Calculated properties

B1 MgO, nitrogen–vacancy complex (N_O–V_O), charge 0, spin 1/2, about C2v symmetry, nucleus: O with 6 Mg at 2.06 to 2.14 Å, 3.68 Å from the atom with the most spin, mean of 4 alike; r2SCAN on HSE06 geometries; ¹⁷O C_Q 0.72 MHz; Voronoi atomic spin population ρ 0.013 electrons
rearranged form of bare β-Si3N4(0001), one impact of a neutral 75 eV Ar atom, incident along the normal, aimed at a point 0.1 Å from the highest Si atom, on a line that passes 0.10 Å from Si 0.6 Å below the top and 1.66 Å from N at the top, slab at 0 K; r2SCAN molecular dynamics (remark: one trajectory, not a mean); minimum over time of the distance from the projectile to the nearest N atom 1.87 Å; minimum over time of the distance from the projectile to the nearest Si atom 1.23 Å; peak recoil kinetic energy of any single Si atom in the slab 41.90 eV; peak recoil kinetic energy of any single N atom in the slab 17.49 eV
a-In–Ga–Zn–O with cation ratio In:Ga:Zn = 2:1:3, O atom (bonded to 3 In and 1 Zn; 2.94 Å from the defect) at an O vacancy holding one H (charge +1; as H on metal; the missing O was bonded to 1 In and 2 Zn; nearest metals Zn at 1.8 Å, In at 2.0 Å, Zn at 2.6 Å, Zn at 3.4 Å and Zn at 3.4 Å); DFT (r2SCAN) (remark: such values missed their lab check; a learned potential made the glass); C_Q (e²qQ/h) of ¹⁷O -2.80 MHz; EFG asymmetry parameter η 0.51
pristine Co(0001), ordered monolayer of the carboxylic acid C12H24O3 (R-COOH → RCOO* + ½ H2, R = 11-hydroxyundecyl), 3.81 molecules/nm², 1 per cell; r2SCAN+rVV10 on rev-vdW-DF2 geometries (remark: not checked against measurements); reaction energy per molecule relative to the uncoated surface and gas-phase molecules (negative = favorable) -1.99 eV; work function of the bare surface 5.12 eV
a-In–Ga–Zn–O with cation ratio In:Ga:Zn = 3:2:1, Ga atom (bonded to 5 O; 3.48 Å from the defect) at an O vacancy with one H 2.3 Å away (charge -1; as H on metal; the missing O was bonded to 2 In and 2 Ga; the metals nearest to the vacant site are In at 1.8 Å, Ga at 2.2 Å, In at 2.4 Å, Ga at 2.4 Å and In at 2.8 Å); DFT (r2SCAN) (remark: such values missed their lab check; a learned potential made the glass; metals trap two of the electrons, and in HSE06 such forms are almost never as stable as charge +1; the sign means little, as η is near 1); quadrupole interaction constant C_Q of the ⁷¹Ga nucleus -20.1 MHz; EFG asymmetry parameter η 0.90
TaN(100) (cubic, clean, distorted), C atom (bonded to 3 H and C; one of 6 alike) of intact adsorbed SiH2(NHtBu)2, adsorption density 0.65 nm⁻²; r2SCAN ΔSCF on r2SCAN+rVV10 geometries (remark: not checked against measurements; the thin slab distorts; the surface is metastable, as it has a lower form; the slab is probably too thin, so it may be 0.4 eV off); initial-state part of the C 1s shift (relative to C bonded to 3 H and C in gaseous SiH2(NHtBu)2, after adding the adsorbate-free surface's work function) 1.02 eV
grain-boundary diffusion of Cl along the (112̄2)[11̄00] symmetric tilt boundary of hcp Ru; DFT (r2SCAN) (remark: this method missed its lab check); relative stability of substitutional Cl (energy above the lowest-energy Cl state there) 0.00 eV; energy of the Cl_Ru–V_Ru pair relative to the most stable Cl state there 0.99 eV; relative stability of the Cl interstitial/interstitialcy (energy above the lowest-energy Cl state there) 1.58 eV
thermal ALD of HfN on Hf/N-terminated HfN(100) from Hf(N(CH3)2)4, then (CH3)3CNH2, doses: 10 Pa for 2 s then 100 Pa for 10 s, with 5 s purges; a mean-field microkinetic model on RPBE//rev-vdW-DF2 (worse than guessing on published processes) (remark: this model missed its lab check; the model lacks some of a nitride's states, so a lack of growth may be false; growth from the precursor alone may be false; the model has no sink for the precursor's carbon, so any that stays limits growth; no growth of HfN; that may be false, as this functional puts deposition too far uphill); net Hf GPC at 100 °C 0.00 atoms/nm²; net N GPC at 100 °C 0.00 atoms/nm²; net Hf GPC at 200 °C 0.00 atoms/nm²; net N GPC at 200 °C 0.00 atoms/nm²; net Hf GPC at 300 °C 0.00 atoms/nm²; net N GPC at 300 °C 0.00 atoms/nm²
H interstitial near the SiO₂/4H-SiC(112̄0) interface, 6.8 Å deep in the 4H-SiC at interface 1, +1 charge state bonded to 1 C + 1 Si, -1 charge state bonded to 4 Si; TASK (remark: one site in one model; shallow levels aren't counted; its depth differs with its charge); stable charge state in the p-type limit (E_F at the top of the 4H-SiC valence band) 1 e; stable charge q for a Fermi energy at the 4H-SiC conduction-band edge -1 e
adsorbed CH₃CHOH on Mo(110) with preadsorbed CH₂CHCH₂ at 2.7 per nm², 1.12 nm² of surface per periodic cell; rev-vdW-DF2; closest C(ads)–Mo(surf) contact 2.27 Å; closest H(ads)–Mo(surf) contact 2.12 Å; closest O(ads)–Mo(surf) contact 2.22 Å; longest C–H bond in the adsorbed species 1.15 Å; adsorbate C–C bond length 1.53 Å; C–O bond distance in the adsorbate 1.50 Å
a Ge vacancy near the interface of pseudomorphic Si on Si0.75Ge0.25(001), 2.1 Å into the Si0.75Ge0.25 from interface 1, at a site bonded to 4 Si; hybrid DFT (HSE06) (remark: one site in one model; shallow levels aren't counted; a nearby site is lower; a lower state of another sort isn't counted); charge state with minimum formation energy at the Si₀.₇₅Ge₀.₂₅ VBM 1 e; lowest-energy charge state with the Fermi level at the Si₀.₇₅Ge₀.₂₅ CBM -2 e
4H-SiC in P63mc, interstitial Ir, 4H polytype, charge +2, spin 1/2, about Cs symmetry, nucleus: Si with 4 C at 1.77 to 2.05 Å and 1 Ir at 2.20 Å, 2.2 Å from the atom with the most spin, mean of 2 alike; DD-PBE0 on HSE06 geometries (remark: this charge is never the stable one; sensitive to the k-mesh; the isotropic part lacks core polarization); isotropic part of the ²⁹Si hyperfine tensor -1.01 MHz; ²⁹Si dipolar hyperfine coupling T (A∥ = a_iso + 2T) -7.02 MHz
pseudomorphic Al0.25Ga0.75N on GaN(0001), N atom (bonded to 4 Ga at 1.98 to 2.15 Å and 1 Al at 2.21 Å; 4.9 Å from the defect's centre; 1.4 Å into the GaN from the interface at the Ga face (0001) of GaN) at an N vacancy (charge +3; 3.5 Å into the Al0.25Ga0.75N from the interface at the Ga face (0001) of GaN) in a stack; r2SCAN ΔSCF on HSE06 geometries (remark: atoms' shifts narrowly missed their lab check; one small model of the interface; the alloy is an ordered stand-in); E_B(N 1s) − ⟨E_B⟩(N 1s inside defect-free GaN) 1.20 eV
baddeleyite-type HfO₂, lanthanum–tungsten complex (La_Hf–W_Hf), charge 0, spin 1/2, about C1 symmetry, nucleus: Hf with 7 O at 2.04 to 2.39 Å, 3.47 Å from the atom with the most spin; hybrid DFT (HSE06); Voronoi atomic spin population ρ 0.006 electrons; integrated d spin density inside the atomic PAW sphere 0.005 electrons
diamond cubic Si, nitrogen–sulfur complex (N_Si–S_Si), charge-state-specific ground-state geometry; DFT (r2SCAN); P_min (q = 0), lowest principal value of the elastic dipole tensor P_ij (P > 0 for expansion) -20.0 eV; middle principal value of the elastic dipole tensor P_ij at q = 0 (positive = expands the crystal) -20.0 eV; highest principal component of the elastic dipole tensor, P_max (charge state 0, positive for expansion of the host) -0.2 eV
free-standing (112̄0) La₂O₃ slab (hexagonal, P-3m1) comprising 7 cation layers, pristine surface, indexed using lattice parameters 3.9, 3.9 and 6.1 Å; one-shot HSE06 on r2SCAN+rVV10 orbitals and geometries (remark: not checked against measurements; the k-mesh can miss a band edge); two-surface average ionization energy (IE) 4.79 eV; mean of the top- and bottom-surface EAs 0.85 eV; calculated E_g (counting any surface states) 3.94 eV
rhombohedral AlLaO₃, lithium interstitial (Liᵢ); DFT (r2SCAN); r_min(Li–O), charge state q = +1 1.85 Å
hydroxylated (101) surface of α-cristobalite SiO₂, 4.9 OH nm⁻², all single silanols, reaction O-Mn(iPr-amd)* + H2O + H2O → O-Mn(OH)* + HiPr-amd + H2O (co-reactant's ligand exchange; following O-H* + Mn(iPr-amd)2 → O-Mn(iPr-amd)* + HiPr-amd; the grafted Mn is bonded to one O and one OH of the surface; iPr-amd = N,N'-diisopropylacetamidinato), cell cross-section 1.63 nm² parallel to the surface; r2SCAN+rVV10; R(Mn-N) in the transition-state geometry, longer of the two bonds broken 2.39 Å; lower-bound estimate of the transition structure's imaginary frequency 1040 cm-1
amorphous indium zinc oxide with an atomic In:Zn ratio of 1:3, O atom (bonded to 2 In and 2 Zn; to 1 In and 2 Zn without the defect; 3.68 Å from the defect) at an O vacancy (charge +2; the missing O was bonded to 4 Zn; nearest metals Zn at 1.5 Å, Zn at 1.9 Å, Zn at 2.8 Å, Zn at 2.9 Å and Zn at 3.0 Å); LAK on r2SCAN geometries (remark: such values missed their lab check; a learned potential made the glass; includes a lasting rearrangement of the glass); C_Q (e²qQ/h) of ¹⁷O -1.23 MHz
the aqueous conversion of [Ce(C2H3O2)2(H2O)6]²⁺ (bicapped square antiprismatic, singlet, ligand bound by 4 carboxyl O) to [Ce(C2H3O2)2(H2O)7]²⁺ (capped square antiprismatic, singlet, ligand bound by 2 carboxyl O), balanced by liquid water; ligand, in any protonation state: acetate; r2SCAN-D4/SMD//B3LYP-D4 with no outer waters (remark: not checked against measurements); Gibbs energy change under standard-state conditions at 25 °C 18.0 kJ/mol
a shorted capacitor of wurtzite Al0.67Sc0.33N (0001) between Ru(0001) electrodes, 8 cation planes thick, ordered alloy with zigzag chains of the rarer cation, hcp Ru strained to fit the film, abrupt single-domain model, with 1/3 N added for each outermost cation at its top interface, polarized toward the top interface; PBEsol on r2SCAN+rVV10 geometries (remark: not checked against measurements; includes any change in the interface's reconstruction); energy relative to the stoichiometric interface (N₂ reference at 0 K, uncorrected) -1.17 eV per N added
a-In–Ga–Zn–O with cation ratio In:Ga:Zn = 1:2:1, O atom (bonded to 1 In, 1 Ga and 1 Zn; 2.72 Å from the defect) at interstitial H (charge -1; as H on metal; nearest metals Ga at 1.6 Å, Zn at 2.2 Å, Zn at 2.6 Å, Ga at 3.1 Å and Ga at 3.2 Å); HSE06 on r2SCAN geometries (remark: such values missed their lab check; a learned potential made the glass; usually not the lowest form at this charge; includes a lasting rearrangement of the glass); C_Q (e²qQ/h) of ¹⁷O 5.65 MHz
TiN (titanium nitride) in Fm3̄m, open step along [112̄] on the Ti-terminated (111) surface, unreconstructed, step height one layer, (7 11 9) vicinal with 13.4 Å terraces, most stable edge termination (PBEsol, chemical potentials midway between pure-element limits), minimum-coordination atom Ti with 3 neighbours, 1 extra N atom per period beyond the crystal and its terraces; DFT (PBEsol) (remark: the same calculation in r2SCAN+rVV10 missed its lab check; the unreconstructed terrace may be unstable against steps); step formation energy per period at chemical potentials midway between the elemental limits -963 meV; formation energy per unit length of step edge (chemical potentials centered between the pure-element bounds) -186.7 meV/Å; E_step per period (Ti-rich, μ_Ti = μ of pure Ti) 981 meV; E_step per period (N-rich, μ_N = μ of pure N) -2906 meV
splitting of the Si–N linkage of Si(NH₂)F₂-N(SiH₃)₂ (a molecular model of silicon nitride) by a pair of HF molecules in aqueous media, 3 extra explicit H2O, [preassociated etchant] = 1 M, associative mechanism; ωB97M-V/SMD//B3LYP-D4 (remark: this method missed its lab check; no saddle was found, so a constrained structure stands in for it); G_rel of the 1st TS (forming Si–F bond, 25 °C, zero at separated reactants) 39.3 kJ/mol